Calculated properties

crystal & system & theory & length of the Hf–Cl bond that is cleaved in the reaction [angstrom] & MBO of the Hf–Cl bond that breaks in the reaction & length of the In–C bond that is cleaved in the reaction [angstrom] & MBO of the In–C bond that breaks in the reaction & Hf–C distance (bond formed in the reaction) [angstrom] & Mayer bond order of the Hf–C bond formed in the reaction \\
\hline
the reactant complex of the gas-phase ligand exchange HfCl4 + In(CH3)3 → Hf(CH3)Cl3 + In(CH3)2Cl & singlet & ωB97X-D3(BJ) & 2.51 & 0.68 & 2.21 & 0.77 & 2.69 & 0.33 \\